Relaxed structures from a DFT study of the reaction P=O + HCl → P(Cl)-OH of one molecule with one P=O bond in phosphosilicate glass with one P to eight Si (modelled as Si32P4O74)

They can include metastable forms, forms that only their symmetry keeps from distorting, and reference structures, such as a clean host or a free molecule. Many lattices were held, and may come from another functional. Learned potentials proposed many of the starting structures, and made any amorphous part.

A cell of the film after the reaction (1 Cl, 1 H, 74 O, 4 P and 32 Si atoms), relaxed in r2SCAN+rVV10:
112
Lattice="11.5251 -0.2075 0.1174 -0.204 11.3472 0.2688 0.1155 0.2684 11.8634" pbc="T T T"
Si 1.646 0.375 0.207
O 5.583 6.78 0.31
O 9.039 0.086 0.404
O 1.032 5.816 0.357
Si 7.16 7.143 0.51
O 9.693 3.272 0.837
P 7.714 0.79 0.891
O 2.051 1.573 1.231
O 1.588 10.28 1.192
Si 3.106 2.807 1.265
O 7.871 5.927 1.283
O 7.256 8.469 1.461
O 6.574 10.99 1.625
Si 1.868 5.682 1.719
O 3.041 6.809 1.742
O 2.458 4.181 1.847
O 4.74 9.004 1.901
O 8.214 1.505 2.22
Si 6.259 9.497 2.221
O 4.345 2.457 2.263
Si 9.222 2.811 2.292
Si 3.689 7.995 2.639
O 0.035 8.505 2.558
Si 1.196 9.635 2.614
Si 8.336 5.634 2.794
O 0.806 5.951 2.896
O 8.449 4.026 3.001
O 9.743 6.371 3.005
O 10.534 2.438 3.158
O 2.508 8.922 3.238
Si 11.225 6.867 3.373
O 0.781 10.892 3.55
Si 4.659 2.744 3.822
O 6.447 9.667 3.813
O 7.193 6.082 3.858
O 4.454 7.274 3.857
O 5.27 4.22 4.039
O 5.736 1.72 4.441
O 3.219 2.43 4.596
Si 10.986 2.374 4.705
O 0.922 3.318 4.761
Si 6.329 5.137 4.87
O 11.308 6.984 4.967
O 11.14 0.821 5.121
Si 0.318 11.043 5.079
Si 6.406 9.654 5.433
Si 4.532 7.309 5.466
P 2.259 3.194 5.568
O 9.906 3.158 5.602
O 11.023 9.516 5.587
O 7.396 4.279 5.719
Si 6.26 1.302 5.92
O 5.462 6.054 5.886
O 7.876 9.18 5.887
O 2.879 4.444 5.992
O 2.989 7.366 5.986
O 5.255 8.656 5.958
O 1.601 11.188 6.075
O 7.776 1.79 6.231
Si 11.2 8.008 6.177
O 6.057 11.048 6.164
Si 8.475 3.252 6.349
O 1.888 2.247 6.757
O 1.036 8.273 6.934
O 5.279 1.985 7.034
O 9.822 7.771 6.989
Si 1.767 0.665 7.195
Si 8.717 8.931 7.231
H 3.132 5.301 7.449
Cl 0.632 5.719 7.36
P 2.223 7.24 7.36
O 9.43 10.316 7.699
O 8.77 3.735 7.862
O 0.384 0.358 7.985
O 3.193 6.12 8.009
O 2.985 0.33 8.162
O 2.763 8.337 8.393
O 7.75 8.478 8.421
Si 5.207 2.467 8.594
O 7.482 5.876 8.768
O 3.868 3.341 8.927
Si 10.521 10.506 8.858
O 6.467 3.379 8.956
Si 7.78 4.309 9.02
O 11.053 8.991 9.228
Si 7.242 7.34 9.408
O 5.071 1.132 9.514
Si 3.73 0.241 9.603
O 5.648 7.555 9.597
O 0.579 7.124 9.93
Si 2.935 8.789 9.932
O 3.936 10.038 10.074
O 2.038 4.787 10.152
O 9.839 11.049 10.191
Si 3.53 4.185 10.273
P 0.122 8.552 10.41
O 10.1 2.19 10.509
O 8.458 4.238 10.473
O 4.651 5.31 10.511
O 1.495 9.313 10.518
O 11 4.654 10.678
Si 0.826 5.686 10.706
O 2.714 0.706 10.767
Si 4.842 6.862 10.814
O 7.912 7.539 10.885
O 3.404 7.587 10.884
Si 10.279 0.72 11.128
Si 9.814 3.663 11.094
O 3.673 3.264 11.597
O 0.213 0.813 11.659
O 10.81 8.402 11.711
O 7.231 1.965 11.788

A cell of the film with the gas or its products, at a minimum along the reaction's path (1 Cl, 1 H, 74 O, 4 P and 32 Si atoms), relaxed in r2SCAN+rVV10:
112
Lattice="12.1253 0.0608 -0.2685 0.059 11.2453 0.1404 -0.2671 0.1407 11.6367" pbc="T T T"
Si 10.958 7.198 0.013
O 3.059 10.427 0.243
Si 6.516 8.056 0.33
O 5.082 8.799 0.267
Si 9.133 9.675 0.255
O 7.19 2.02 0.506
O 5.438 0.088 0.693
O 7.666 9.133 0.681
Si 3.568 3.075 0.751
Si 4.455 10.111 0.965
O 0.9 0.231 1.319
O 6.384 6.871 1.405
Cl 0.264 4.543 1.514
O 11.011 7.163 1.645
O 9.781 10.253 1.601
O 2.806 1.976 1.651
O 4.38 4.03 1.772
H 1.16 5.512 1.828
Si 7.686 2.277 2.038
O 8.629 3.591 2.237
Si 1.629 1.18 2.416
O 4.25 9.839 2.528
O 8.574 1.071 2.611
O 1.827 6.497 2.756
O 6.32 2.569 2.905
Si 6.051 6.739 2.981
Si 9.258 10.84 3.017
O 0.547 2.14 3.115
Si 5.292 3.812 3.081
O 9.584 5.804 3.123
P 10.538 7.013 3.106
O 6.106 5.181 3.339
O 4.634 7.414 3.442
Si 9.324 4.24 3.535
O 2.321 0.314 3.57
O 10.014 8.212 3.722
O 8.01 10.064 3.666
O 7.225 7.502 3.775
O 10.764 3.632 3.931
O 11.826 6.514 3.913
Si 4.398 8.976 3.877
P 1.197 6.014 3.99
O 10.539 10.876 3.989
O 1.194 4.487 4.236
Si 0.189 3.166 4.285
O 4.331 3.59 4.37
Si 7.268 8.943 4.517
O 5.72 9.428 4.702
O 8.348 4.129 4.811
O 3.092 9.281 4.784
Si 2.301 10.68 5.051
O 1.931 6.617 5.226
O 0.764 10.387 5.43
Si 11.293 10.625 5.384
O 0.531 2.486 5.704
Si 4.523 3.932 5.938
O 7.944 8.714 5.95
O 2.984 0.272 6.074
O 10.893 0.721 6.083
O 6.042 4.411 6.193
Si 7.657 4.559 6.212
O 10.82 9.376 6.296
O 3.577 5.199 6.4
O 8.138 6.07 6.523
Si 11.747 1.959 6.638
P 2.198 5.892 6.628
O 4.053 2.645 6.761
O 1.088 5.066 7.07
Si 8.029 7.581 7.088
Si 3.837 1.092 7.155
O 10.729 3.086 7.163
O 5.28 0.425 7.383
O 8.138 3.529 7.365
O 2.505 7.157 7.473
O 6.651 7.633 7.917
Si 10.492 9.107 7.855
O 9.31 8 7.984
O 0.541 1.331 8.095
Si 9.477 3.156 8.173
O 7.691 11.138 8.404
O 3.079 1.031 8.585
O 11.778 8.52 8.636
O 10.172 10.505 8.599
Si 6.143 11.198 8.834
O 9.332 1.765 8.979
Si 8.979 0.192 9.103
Si 1.726 1.732 9.103
O 1.9 3.328 9.108
O 9.766 4.455 9.131
Si 2.823 7.219 9.091
O 4.393 7.391 9.188
Si 5.823 8.111 9.193
O 5.64 9.718 9.252
O 2.305 5.849 9.712
O 2.063 8.439 9.803
O 5.936 1.002 9.922
Si 1.574 4.499 10.155
O -0.042 4.744 10.208
Si 0.523 8.661 10.243
P 10.61 4.554 10.445
O 6.594 7.588 10.515
O 1.381 1.256 10.597
O 8.795 10.988 10.783
O 0.379 10.118 10.917
O 10.131 5.959 10.995
O 10.397 3.394 11.297
O 9.712 8.564 11.275
Si 5.619 1.488 11.43
O 4.367 2.523 11.38
O 0.049 7.567 11.354
O 2.261 4.098 11.552
Si 1.32 11.191 11.669

A cell of the film with the gas or its products, at a minimum along the reaction's path (1 Cl, 1 H, 74 O, 4 P and 32 Si atoms), relaxed in r2SCAN+rVV10:
112
Lattice="12.1253 0.0608 -0.2685 0.059 11.2453 0.1404 -0.2671 0.1407 11.6367" pbc="T T T"
Si 10.944 7.234 0.042
Si 9.103 9.65 0.211
O 3.067 10.416 0.244
Si 6.466 7.995 0.306
O 5.043 8.759 0.316
O 7.17 2.049 0.505
O 7.644 9.063 0.585
O 5.456 0.073 0.653
Si 3.523 3.087 0.771
Si 4.463 10.112 0.974
O 0.888 0.157 1.317
O 6.396 6.833 1.412
O 2.718 1.992 1.634
O 9.735 10.198 1.583
O 10.838 7.299 1.665
O 4.331 4.019 1.818
Cl 0.297 4.853 1.872
H 1.973 6.34 1.868
Si 7.67 2.269 2.043
O 8.624 3.57 2.272
Si 1.573 1.152 2.4
O 4.269 9.89 2.547
O 8.553 1.043 2.581
O 2.138 6.558 2.802
O 6.303 2.556 2.906
Si 6.049 6.728 2.987
Si 9.226 10.81 2.995
O 0.434 2.072 3.063
Si 5.273 3.794 3.108
P 10.503 7.014 3.144
O 9.597 5.77 3.154
O 6.075 5.171 3.362
O 4.644 7.444 3.409
O 2.297 0.338 3.574
Si 9.315 4.213 3.578
O 7.967 10.032 3.618
P 1.139 5.802 3.75
O 11.888 6.568 3.81
O 7.218 7.476 3.799
O 9.987 8.153 3.872
Si 4.396 8.992 3.88
O 10.745 3.594 3.991
O 10.491 10.835 3.99
Si 0.156 3.067 4.282
O 1.233 4.335 4.276
O 4.339 3.547 4.405
Si 7.258 8.929 4.519
O 5.712 9.412 4.73
O 3.073 9.289 4.765
O 8.329 4.104 4.851
O 1.903 6.446 5.044
Si 2.274 10.684 5.044
O 0.733 10.392 5.406
Si 11.262 10.599 5.384
O 0.514 2.364 5.685
O 7.963 8.738 5.941
Si 4.508 3.915 5.971
O 2.953 0.261 6.079
O 10.839 0.686 6.096
O 6.034 4.378 6.246
Si 7.648 4.556 6.253
O 10.836 9.352 6.322
O 3.546 5.174 6.394
P 2.116 5.831 6.482
O 8.109 6.083 6.507
Si 11.718 1.912 6.644
O 4.045 2.623 6.796
O 1.04 4.991 6.987
Si 8.028 7.594 7.071
Si 3.806 1.07 7.169
O 10.732 3.075 7.158
O 2.358 7.129 7.33
O 5.235 0.373 7.401
O 8.174 3.591 7.448
O 6.664 7.681 7.905
Si 10.476 9.09 7.872
O 9.3 7.983 7.984
O 0.499 1.299 8.121
Si 9.524 3.171 8.218
O 7.691 11.24 8.38
O 3.039 1.013 8.595
O 10.149 10.493 8.604
O 11.721 8.467 8.685
Si 6.151 11.236 8.847
Si 2.786 7.212 8.918
O 4.328 7.556 8.926
O 9.383 1.778 9.022
Si 8.98 0.213 9.102
Si 1.689 1.716 9.118
O 1.853 3.311 9.127
O 9.874 4.42 9.22
Si 5.792 8.144 9.15
O 5.742 9.751 9.341
O 2.482 5.797 9.598
O 2.016 8.353 9.75
O 5.914 1.073 9.904
Si 1.645 4.541 10.128
O 0.061 4.954 10.22
Si 0.511 8.632 10.249
P 10.768 4.597 10.491
O 6.419 7.48 10.488
O 1.375 1.256 10.623
O 8.758 10.996 10.774
O 0.407 10.114 10.867
O 10.185 5.949 11.069
O 9.713 8.577 11.194
Si 5.6 1.512 11.426
O 4.331 2.527 11.414
O 10.756 3.438 11.369
O 0.063 7.612 11.448
O 2.251 4.161 11.572
Si 1.327 11.171 11.662

A cell of the film after the reaction (1 Cl, 1 H, 74 O, 4 P and 32 Si atoms), relaxed in r2SCAN+rVV10:
112
Lattice="12.1253 0.0608 -0.2685 0.059 11.2453 0.1404 -0.2671 0.1407 11.6367" pbc="T T T"
Si 10.95 7.249 0.027
Si 9.094 9.646 0.206
O 3.083 10.454 0.241
Si 6.451 7.996 0.305
O 5.041 8.782 0.308
O 7.173 2.078 0.508
O 7.646 9.038 0.601
O 5.481 0.087 0.665
Si 3.518 3.092 0.769
Si 4.474 10.137 0.967
O 0.894 0.147 1.321
O 6.331 6.839 1.418
O 2.711 1.997 1.633
O 10.828 7.313 1.645
O 9.729 10.207 1.572
O 4.338 4.004 1.825
Cl 0.325 4.874 1.894
Si 7.683 2.292 2.044
O 8.639 3.592 2.276
Si 1.568 1.155 2.399
O 4.284 9.905 2.545
O 8.555 1.055 2.575
O 2.27 6.365 2.712
O 6.324 2.574 2.922
Si 6.015 6.734 2.993
Si 9.231 10.824 2.984
O 0.421 2.061 3.062
Si 5.265 3.785 3.122
P 10.565 7.024 3.138
O 9.668 5.77 3.181
H 3.056 6.77 3.158
O 6.024 5.189 3.389
O 4.587 7.461 3.439
O 2.3 0.353 3.58
Si 9.34 4.221 3.586
O 7.98 10.036 3.615
P 1.192 5.751 3.663
O 11.987 6.626 3.746
O 7.181 7.494 3.788
O 10.034 8.151 3.877
Si 4.401 9.049 3.897
O 10.747 3.566 4.013
O 10.494 10.851 3.98
Si 0.162 3.053 4.29
O 1.238 4.309 4.28
O 4.339 3.527 4.422
Si 7.269 8.94 4.518
O 5.724 9.433 4.735
O 8.334 4.119 4.845
O 3.073 9.317 4.772
O 1.963 6.414 5.008
Si 2.261 10.71 5.056
O 0.724 10.403 5.409
Si 11.251 10.61 5.381
O 0.524 2.342 5.689
O 7.969 8.728 5.936
Si 4.518 3.905 5.987
O 2.942 0.274 6.095
O 10.826 0.693 6.098
O 6.048 4.367 6.248
Si 7.66 4.553 6.255
O 10.817 9.365 6.313
O 3.562 5.161 6.415
P 2.127 5.828 6.457
O 8.114 6.082 6.511
Si 11.722 1.906 6.65
O 4.066 2.614 6.819
O 1.042 5 6.962
Si 8.038 7.591 7.075
Si 3.802 1.067 7.192
O 10.75 3.076 7.173
O 2.369 7.129 7.306
O 5.22 0.346 7.416
O 8.192 3.59 7.447
O 6.677 7.685 7.911
Si 10.48 9.1 7.867
O 9.31 7.985 7.984
O 0.5 1.281 8.124
Si 9.537 3.171 8.227
O 7.689 11.258 8.369
O 3.036 1.019 8.616
O 10.144 10.495 8.611
O 11.741 8.489 8.659
Si 2.791 7.213 8.896
O 4.334 7.566 8.906
Si 6.156 11.235 8.856
O 9.389 1.778 9.034
Si 8.974 0.216 9.103
Si 1.679 1.724 9.125
O 1.831 3.319 9.115
O 9.881 4.415 9.236
Si 5.797 8.141 9.153
O 5.771 9.748 9.361
O 2.493 5.797 9.577
O 2.028 8.358 9.727
O 5.92 1.078 9.909
Si 1.649 4.552 10.122
O 0.067 4.972 10.217
Si 0.525 8.64 10.231
P 10.782 4.609 10.499
O 6.405 7.466 10.496
O 1.361 1.276 10.632
O 8.728 10.992 10.769
O 0.428 10.122 10.853
O 10.19 5.957 11.072
O 9.709 8.586 11.178
Si 5.609 1.528 11.429
O 4.33 2.527 11.416
O 10.787 3.462 11.393
O 0.056 7.624 11.416
O 2.255 4.155 11.557
Si 1.331 11.182 11.659

A cell of the film with the gas or its products, at a minimum along the reaction's path (1 Cl, 1 H, 74 O, 4 P and 32 Si atoms), relaxed in r2SCAN+rVV10:
112
Lattice="12.1253 0.0608 -0.2685 0.059 11.2453 0.1404 -0.2671 0.1407 11.6367" pbc="T T T"
Si 11.015 7.292 0.024
O 11.143 3.493 0.081
O 2.41 4.009 0.062
O 3.086 10.428 0.078
Si 6.468 7.994 0.291
O 5.055 8.771 0.334
Si 9.092 9.674 0.262
O 7.107 2.104 0.515
O 5.435 0.093 0.617
O 7.661 9.025 0.648
Si 3.481 3.083 0.818
Si 4.429 10.134 0.909
O 0.942 0.073 1.282
O 6.345 6.776 1.337
O 11.094 7.229 1.64
O 9.737 10.262 1.609
O 2.734 1.938 1.669
O 4.329 4.01 1.825
Si 7.631 2.336 2.042
O 8.525 3.68 2.243
Si 1.543 1.108 2.375
O 1.864 6.308 2.463
O 4.12 9.949 2.474
O 8.555 1.133 2.57
O 0.343 2.034 2.912
Si 5.981 6.75 2.917
O 6.292 2.584 2.95
Si 9.216 10.9 3.003
Si 5.249 3.813 3.123
O 9.619 5.857 3.051
P 10.665 6.994 3.098
O 4.577 7.487 3.314
O 6.009 5.216 3.392
Si 9.291 4.318 3.508
O 2.184 0.365 3.639
O 7.964 10.092 3.591
P 1.3 5.812 3.698
O 11.956 6.368 3.749
O 7.166 7.548 3.667
O 10.708 3.631 3.803
O 10.227 8.162 3.845
Si 4.312 9.031 3.79
O 1.174 4.279 3.861
O 10.456 10.931 4.026
Si 0.096 3.062 4.113
O 4.308 3.525 4.404
Si 7.19 8.98 4.425
O 5.647 9.475 4.605
O 3.015 9.293 4.73
O 8.405 4.26 4.851
O 2.083 6.303 4.987
Si 2.208 10.669 5.078
Si 11.208 10.649 5.423
O 0.412 2.408 5.546
O 0.674 10.353 5.473
H 10.625 7.205 5.811
O 7.902 8.75 5.837
Si 4.582 3.84 5.963
O 2.907 0.213 6.128
O 10.845 0.735 6.159
O 6.136 4.132 6.216
Si 7.685 4.592 6.264
O 10.677 9.413 6.327
O 3.823 5.24 6.39
P 2.32 5.678 6.438
Cl 10.942 6.14 6.478
Si 11.759 1.981 6.61
O 7.833 6.166 6.571
O 3.967 2.615 6.782
O 1.391 4.629 6.808
Si 7.854 7.703 7.054
Si 3.776 1.06 7.177
O 10.822 3.109 7.281
O 2.332 6.963 7.321
O 5.234 0.411 7.371
O 8.302 3.707 7.468
O 6.476 7.95 7.82
Si 10.34 9.142 7.886
O 0.65 1.386 7.998
O 9.092 8.117 8.01
Si 9.571 3.185 8.296
O 7.628 11.189 8.431
O 3.091 1.03 8.648
O 11.589 8.476 8.647
O 10.108 10.543 8.648
Si 2.734 7.183 8.91
Si 6.081 11.284 8.866
O 9.313 1.779 9.041
O 4.268 7.547 8.971
Si 8.91 0.221 9.144
Si 1.735 1.766 9.118
O 1.917 3.354 9.214
Si 5.681 8.256 9.158
O 9.874 4.301 9.446
O 5.551 9.854 9.409
O 1.934 8.41 9.552
O 2.434 5.836 9.71
O 5.894 1.167 9.887
Si 0.463 8.664 10.142
Si 1.633 4.555 10.233
O 0.043 4.932 10.252
O 6.43 7.583 10.428
O 1.304 1.278 10.588
P 10.798 4.626 10.657
O 0.38 10.138 10.778
O 8.697 11.009 10.818
O 10.2 6.014 11.099
O 0.093 7.629 11.339
O 9.749 8.629 11.268
Si 5.551 1.561 11.417
O 4.263 2.552 11.408
Si 1.325 11.159 11.586

A cell of the film after the reaction (1 Cl, 1 H, 74 O, 4 P and 32 Si atoms), relaxed in r2SCAN+rVV10:
112
Lattice="12.1253 0.0608 -0.2685 0.059 11.2453 0.1404 -0.2671 0.1407 11.6367" pbc="T T T"
O 11.16 3.558 0.087
O 2.389 4.035 0.079
Si 10.912 7.3 0.065
O 3.072 10.436 0.188
Si 6.45 8.01 0.342
Si 9.079 9.687 0.281
O 5.04 8.787 0.403
O 5.437 0.115 0.644
O 7.016 2.183 0.551
O 7.643 9.056 0.667
Si 3.46 3.095 0.817
Si 4.439 10.159 0.983
O 0.917 0.088 1.347
O 6.351 6.804 1.402
O 10.713 7.27 1.642
O 2.698 1.984 1.701
O 9.712 10.204 1.694
O 4.414 3.952 1.782
Si 7.559 2.375 2.073
O 8.485 3.688 2.281
Si 1.534 1.137 2.421
O 8.481 1.136 2.539
O 4.194 10.008 2.564
O 2.546 5.784 2.68
H 10.396 8.872 2.871
O 0.327 2.038 2.979
O 9.719 5.757 3.043
Si 5.972 6.769 2.976
Si 9.142 10.944 3.043
O 6.27 2.594 3.051
Si 5.214 3.829 3.159
P 10.818 6.852 3.223
O 0.25 6.512 3.277
O 5.966 5.234 3.436
O 4.594 7.543 3.378
Si 9.264 4.269 3.571
O 2.217 0.403 3.67
P 1.529 5.699 3.701
O 7.168 7.55 3.74
O 10.457 8.31 3.675
O 7.933 10.089 3.65
O 10.599 3.443 3.902
Si 4.331 9.072 3.872
O 1.01 4.298 4.042
O 10.388 10.947 4.07
Si 0.027 3.013 4.21
O 4.243 3.567 4.428
Si 7.182 8.975 4.515
O 5.65 9.477 4.74
O 2.999 9.32 4.766
O 8.326 4.25 4.877
O 1.958 6.343 5.084
Si 2.195 10.702 5.103
Cl 10.97 6.348 5.34
O 0.644 10.414 5.447
Si 11.184 10.675 5.46
O 0.428 2.368 5.625
O 7.958 8.727 5.889
Si 4.504 3.867 5.996
O 2.884 0.213 6.176
O 10.802 0.749 6.203
O 6.056 4.185 6.263
Si 7.63 4.569 6.303
O 10.718 9.426 6.364
O 3.69 5.223 6.453
P 2.204 5.727 6.534
O 7.859 6.125 6.63
Si 11.73 1.978 6.674
O 3.927 2.613 6.802
O 1.232 4.739 6.961
Si 7.934 7.661 7.098
Si 3.758 1.063 7.218
O 10.786 3.135 7.273
O 5.223 0.425 7.413
O 2.287 7.029 7.389
O 8.243 3.651 7.49
O 6.589 7.965 7.907
Si 10.41 9.092 7.912
O 9.232 7.986 7.999
O 0.582 1.369 8.091
Si 9.545 3.17 8.299
O 7.626 11.167 8.482
O 3.058 1.018 8.681
O 11.677 8.463 8.682
O 10.089 10.464 8.705
O 4.291 7.561 8.935
Si 6.077 11.285 8.902
O 9.341 1.746 9.03
Si 2.753 7.192 8.967
Si 8.922 0.196 9.178
Si 1.708 1.75 9.174
O 1.895 3.336 9.246
Si 5.703 8.258 9.189
O 9.862 4.282 9.444
O 5.544 9.854 9.443
O 2.487 5.806 9.712
O 1.973 8.365 9.731
O 5.896 1.176 9.914
Si 1.625 4.562 10.237
O 0.039 4.972 10.233
Si 0.473 8.635 10.248
O 6.393 7.577 10.488
P 10.789 4.663 10.637
O 1.3 1.268 10.651
O 0.384 10.124 10.853
O 8.714 11.067 10.884
O 10.156 6.046 11.024
O 9.72 8.68 11.213
Si 5.507 1.585 11.427
O 4.179 2.518 11.371
O 0.034 7.636 11.457
Si 1.313 11.159 11.659

A cell of the film with the gas or its products, at a minimum along the reaction's path (1 Cl, 1 H, 74 O, 4 P and 32 Si atoms), relaxed in r2SCAN+rVV10:
112
Lattice="12.0731 -0.0934 -0.0073 -0.094 11.4388 0.0469 -0.0072 0.0464 11.8446" pbc="T T T"
O 0.376 0.641 0.127
O 3.026 1.054 0.095
Si 4.113 5.941 0.16
O 5.563 1.702 0.306
O 1.316 3.07 0.347
Si 8.533 10.204 0.427
O 9.919 11.018 0.366
Si 7.137 1.445 0.456
O 7.624 4.837 0.505
O 7.308 11.268 0.515
Si 1.599 1.505 0.665
Si 1.471 4.609 0.726
O 9.998 2.725 0.803
P 6.962 6.097 0.806
O 3.985 9.879 0.754
O 3.031 4.994 0.888
Cl 10.474 7.191 1.04
O 5.429 5.993 1.129
H 11.641 7.452 1.672
O 7.639 2.194 1.816
O 8.504 9.34 1.794
O 7.556 6.826 2.066
O 5.993 8.821 2.056
Si 9.154 2.645 2.194
O 0.761 4.812 2.201
Si 4.618 9.614 2.194
O 1.599 1.241 2.251
O 0.836 7.361 2.497
Si 7.455 8.39 2.552
O 9.422 4.034 3.012
O 4.871 11.036 2.956
P 0.657 6.046 3.139
O 3.634 8.7 3.115
O 9.627 1.484 3.21
Si 1.097 0.359 3.482
O 1.75 10.388 3.638
O 11.511 11.331 3.551
O 11.339 5.791 3.812
Si 10.247 0.399 4.208
Si 10.336 4.555 4.23
O 1.753 5.787 4.218
O 7.65 8.538 4.152
Si 2.782 9.38 4.318
O 9.132 10.638 4.563
Si 5.027 11.161 4.567
O 1.504 1.307 4.724
O 11.329 3.405 4.807
O 4.794 1.272 4.938
O 6.518 10.778 5.011
Si 7.848 9.849 5.115
O 2.022 8.259 5.204
O 3.869 10.217 5.22
Si 2.429 6.706 5.391
O 4.055 6.652 5.374
O 9.404 5.061 5.453
O 10.609 1.049 5.656
Si 11.192 2.473 6.14
O 5.099 3.384 6.152
Si 1.694 1.418 6.294
P 4.672 1.899 6.368
O 3.144 2.038 6.643
O 6.124 5.704 6.668
Si 5.025 6.876 6.667
O 5.805 8.267 6.719
O 8.032 9.463 6.687
O 7.641 3.595 6.807
O 1.877 6.063 6.768
O 0.547 2.373 6.884
Si 9.075 4.332 6.871
O 1.501 11.32 6.908
Si 6.178 4.162 7.121
O 10.191 3.199 7.166
O 5.416 1.214 7.416
Si 6.867 8.988 7.72
O 4.058 6.843 7.973
O 9.074 5.39 8.074
O 3.503 10.55 8.084
Si 2.701 5.971 8.164
P 2.014 10.935 8.335
O 3.168 4.463 8.514
O 6.113 10.205 8.461
O 1.263 9.594 8.644
O 5.771 4.032 8.673
O 7.398 8.004 8.894
Si 4.717 10.479 9.199
O 1.916 0.548 9.289
O 11.386 5.594 9.307
O 1.835 6.559 9.363
Si 4.403 4.142 9.533
Si 9.791 5.416 9.526
O 4.848 0.301 10.123
O 4.307 9.188 10.106
Si 0.442 6.446 10.167
Si 0.604 9.417 10.161
O 11.497 10.411 10.246
O 4.048 2.797 10.286
O 9.602 4.02 10.289
O 9.19 6.718 10.266
O -0.052 7.968 10.331
O 10.505 1.504 10.405
Si 8.021 7.814 10.379
O 4.546 5.369 10.583
O 8.415 9.266 10.973
Si 11.133 0.2 11.149
Si 4.348 1.459 11.117
O 7.996 2.084 11.057
Si 9.523 2.63 11.08
O 1.856 9.494 11.187
Si 3.382 9.002 11.418
O 0.74 5.626 11.522
O 6.943 7.203 11.472
O 3.461 7.448 11.844

A cell of the film after the reaction (1 Cl, 1 H, 74 O, 4 P and 32 Si atoms), relaxed in r2SCAN+rVV10:
112
Lattice="12.0731 -0.0934 -0.0073 -0.094 11.4388 0.0469 -0.0072 0.0464 11.8446" pbc="T T T"
O 3.062 1.058 0.079
Si 4.089 5.917 0.106
O 0.415 0.566 0.255
O 5.59 1.732 0.266
O 1.307 3.02 0.348
O 7.597 4.857 0.42
Si 8.513 10.211 0.441
O 9.917 10.998 0.433
Si 7.156 1.484 0.495
Si 1.471 4.58 0.63
O 7.316 11.3 0.595
Si 1.646 1.477 0.703
O 4.061 9.824 0.723
O 3.031 4.954 0.841
P 6.935 6.102 0.771
O 10.007 2.749 0.936
O 5.4 5.985 1.079
Cl 10.753 6.556 1.433
O 8.456 9.244 1.736
O 7.612 2.261 1.859
O 0.703 4.892 2.041
O 7.522 6.78 2.063
O 5.915 8.742 2.243
Si 4.562 9.586 2.215
O 1.725 1.244 2.296
Si 9.12 2.696 2.302
O 0.932 7.592 2.279
H 1.859 7.772 2.546
Si 7.433 8.335 2.576
P 0.364 6.211 2.814
O 4.816 11.005 2.972
O 9.386 4.077 3.135
O 3.417 8.757 3.059
O 9.527 1.515 3.326
O 11.613 0.04 3.496
Si 1.113 0.475 3.555
O 11.36 5.862 3.935
O 1.662 6.022 3.877
O 1.734 10.51 3.875
O 7.732 8.507 4.156
Si 10.252 0.446 4.267
Si 10.332 4.636 4.324
Si 2.751 9.416 4.415
O 9.206 10.619 4.604
Si 5.058 11.109 4.575
O 1.455 1.473 4.775
O 11.298 3.453 4.885
O 6.577 10.768 4.949
O 4.741 1.188 4.968
Si 7.902 9.828 5.11
Si 2.35 6.675 5.176
O 4.001 6.696 5.183
O 1.974 8.27 5.239
O 3.975 10.093 5.251
O 9.428 5.148 5.572
O 10.624 1.076 5.721
O 5.085 3.337 6.071
Si 11.171 2.517 6.212
Si 1.663 1.491 6.351
P 4.658 1.871 6.375
O 6.062 5.685 6.47
O 1.875 5.883 6.517
Si 4.962 6.862 6.494
O 3.142 2.037 6.697
O 5.79 8.222 6.671
O 8.022 9.432 6.683
O 7.611 3.614 6.761
Si 9.034 4.355 6.94
O 1.463 11.369 6.915
O 0.523 2.431 6.977
Si 6.135 4.177 7.015
O 10.148 3.218 7.237
O 5.427 1.221 7.429
Si 6.834 8.946 7.687
O 3.985 6.77 7.787
Si 2.621 5.909 7.963
O 3.456 10.576 8.088
O 8.934 5.337 8.205
P 1.969 10.971 8.345
O 6.07 10.179 8.393
O 3.066 4.442 8.485
O 5.692 4.101 8.561
O 1.213 9.635 8.657
O 7.38 8 8.892
O 1.717 6.618 9.07
O 11.307 5.665 9.243
Si 4.7 10.474 9.166
O 1.88 0.588 9.297
Si 4.346 4.157 9.457
Si 9.747 5.436 9.604
Si 0.444 6.449 10.041
O 4.857 0.281 10.113
O 4.313 9.163 10.061
O 4.073 2.795 10.225
Si 0.609 9.422 10.195
O 9.183 6.761 10.349
O 11.5 10.408 10.327
O 9.687 4.057 10.422
Si 7.998 7.853 10.384
O -0.006 7.956 10.396
O 10.585 1.533 10.546
O 4.504 5.382 10.511
O 8.386 9.323 10.947
Si 4.374 1.471 11.082
O 8.065 2.093 11.12
Si 9.585 2.659 11.198
O 1.895 9.527 11.18
Si 11.163 0.188 11.255
O 0.869 5.533 11.296
Si 3.405 8.986 11.381
O 6.913 7.265 11.488
O 3.419 7.428 11.811
